First-principles data

Crystal	Symmetry	Case	Functional	Electron affinity [eV]
Al2B2GaN5	Imm2	(010) facet, 14.3 Å film	DFT-HSE06	1.64